Calculated properties

formula, symmetry, case, method, vibrational energy ħω of P in the fixed host (lowest of three modes) [meV], vibrational energy ħω of P in the fixed host (middle of three modes) [meV], vibrational energy ħω of P in the fixed host (highest of three modes) [meV]
Si₂Ti, #63, "Pᵢ diffusion, stable configuration: substitutional P plus the Si it ejects, evaluated at the highest-energy saddle for three-dimensional diffusion, 5 Si and 4 Ti around P, host Si shifted out of lattice positions", DFT (r2SCAN), 36, 36, 51
NTa₂, #162, "phosphorus interstitial defect, most stable site, P replaces N and kicks it off its lattice site, P bonded to 6 Ta, displaced N off-lattice", DFT (r2SCAN), 59, 60, 63